Simulation summary

hexagonal GaN, O(i), defects of charge -2 at 1 × 10²⁰ cm⁻³, no scattering by free electrons or holes; HSE06 (partly with r²SCAN force constants) + T-matrix and Boltzmann transport (remark: the same calculation in r2SCAN missed its lab check on dopants that give free carriers; the defect's scattering is probably a little low); lattice thermal conductivity at 300 K (perpendicular to c) 103 W/(m K); lattice thermal conductivity at 300 K (along c) 99.3 W/(m K)
3C-SiC (space group F-43m), interstitial O, neutral, 1e20 defects/cm³; r²SCAN + T-matrix and Boltzmann transport (remark: this method missed its lab check; rough, as an atom is too loosely held to be harmonic); lattice thermal conductivity at 300 K (with only the defect's force-constant change, as if it had no mass) 182 W/(m K)
alpha-Al2O3 (space group R-3c), P on O's site, charge +5, P relaxed off the site, like an interstitial beside a vacancy, no free-carrier scattering, 1e20 defects/cm³, averaged over directions; PBEsol (partly with r²SCAN force constants) + T-matrix and Boltzmann transport (remark: the same calculation in r2SCAN missed its lab check on dopants that give free carriers; the defect's scattering is probably a little low); lattice thermal conductivity at 300 K (with only the defect's force-constant change) 22.7 W/(m K)
zinc-blende InP (space group F-43m, No. 216), Gd(In), charge state 0, 1×10²⁰ defects per cm³; HSE06 (partly with r²SCAN force constants) + T-matrix and Boltzmann transport (remark: the same calculation in r2SCAN missed its lab check); lattice thermal conductivity at 300 K (with only the defect's mass change) 48.4 W/(m K); lattice thermal conductivity at 300 K (with only the defect's force-constant change) 29.3 W/(m K)
wurtzite AlN, C(N), defect charge -1, conc. 1E20 cm-3, w/o free-carrier scattering, directional avg.; r²SCAN + T-matrix and Boltzmann transport (remark: this method missed its lab check on dopants that give free carriers; the defect's scattering is probably a little low; the change in the bonds probably reaches beyond the atoms calculated); lattice thermal conductivity at 300 K (with only the defect's force-constant change) 300 W/(m K)
diamond (C), Cu(C), charge q = 0, 2S = 3, n_def = 1×10²⁰ cm⁻³; HSE06 (partly with r²SCAN force constants) + T-matrix and Boltzmann transport (remark: the same calculation in r2SCAN missed its lab check; leaves out scattering by the defect's spin or reorientation; from a small supercell, whose images affect the defect strongly); lattice thermal conductivity at 300 K (with only the defect's mass change) 703 W/(m K); lattice thermal conductivity at 300 K (with only the defect's force-constant change) 967 W/(m K)
zinc-blende InAs (space group F-43m, No. 216), Zn(In), defects of charge -1 at 1 × 10²⁰ cm⁻³, no scattering by free electrons or holes; r²SCAN + T-matrix and Boltzmann transport (remark: this method missed its lab check on dopants that give free carriers; the defect's scattering is probably a little low; the change in the bonds probably reaches beyond the atoms calculated; the host's gap nearly or wholly closes in this functional); lattice thermal conductivity at 300 K (with only the defect's force-constant change) 22.5 W/(m K)
beta-Si3N4 (space group P63/m, No. 176), Ge(Si), orientationally averaged, -2 charge state, Ge displaced on relaxation into an interstitial–vacancy-like pair, without phonon–carrier scattering; HSE06 (partly with r²SCAN force constants) + T-matrix and Boltzmann transport (remark: the same calculation in r2SCAN missed its lab check on dopants that give free carriers; the defect's scattering is probably a little low; may not be converged in the phonon mesh; rough, as it's largely extrapolated to long waves; this method makes the pure crystal's conductivity far too high); lattice thermal conductivity at 300 K (1e21 defects/cm³) 29.9 W/(m K)
periclase (MgO), C(O), charge state +4, off-site C (interstitial–vacancy-like), free-carrier scattering neglected, defect concentration 1×10²⁰ cm⁻³; r²SCAN + T-matrix and Boltzmann transport (remark: this method missed its lab check on dopants that give free carriers; the defect's scattering is probably a little low); lattice thermal conductivity at 300 K (free paths limited by boundaries to 20 nm) 13.3 W/(m K); lattice thermal conductivity at 300 K (free paths limited by boundaries to 100 nm) 19.1 W/(m K); lattice thermal conductivity at 300 K (free paths limited by boundaries to 1000 nm) 25.3 W/(m K)
tetragonal GeO2, germanium vacancies, defect charge -4, conc. 1E20 cm-3, w/o free-carrier scattering, directional avg.; HSE06 (partly with r²SCAN force constants) + T-matrix and Boltzmann transport (remark: the same calculation in r2SCAN missed its lab check on dopants that give free carriers; the defect's scattering is probably a little low; the change in the bonds probably reaches beyond the atoms calculated; a lower structure may have been missed; this charge state may not be the stable one); lattice thermal conductivity at 300 K (free paths limited by boundaries to 20 nm) 11.3 W/(m K); lattice thermal conductivity at 300 K (free paths limited by boundaries to 100 nm) 18.0 W/(m K); lattice thermal conductivity at 300 K (free paths limited by boundaries to 1000 nm) 26.7 W/(m K)
beta-Ga2O3, Se(O), triply coordinated O position with two of its neighbors octahedral Ga, uncharged defect, mean over directions; PBEsol (partly with r²SCAN force constants) + T-matrix and Boltzmann transport (remark: the same calculation in r2SCAN missed its lab check); lattice thermal conductivity at 300 K (1e17 defects/cm³) 17.0 W/(m K); lattice thermal conductivity at 300 K (1e18 defects/cm³) 16.9 W/(m K); lattice thermal conductivity at 300 K (1e19 defects/cm³) 16.7 W/(m K); lattice thermal conductivity at 300 K (1e20 defects/cm³) 14.8 W/(m K); lattice thermal conductivity at 300 K (1e21 defects/cm³) 9.39 W/(m K)
diamond cubic Si (space group Fd-3m, No. 227), Ag(Si), defects of charge +1 at 1 × 10²⁰ cm⁻³, no scattering by free electrons or holes; HSE06 (partly with r²SCAN force constants) + T-matrix and Boltzmann transport (remark: the same calculation in r2SCAN missed its lab check on dopants that give free carriers; may not be converged in the phonon mesh; rough, as its electronic state depends on the k-points; rough, as an atom is too loosely held to be harmonic; the force constants are rough); lattice thermal conductivity at 300 K (with only the defect's mass change) 85.0 W/(m K); lattice thermal conductivity at 300 K (with only the defect's force-constant change) 43.2 W/(m K)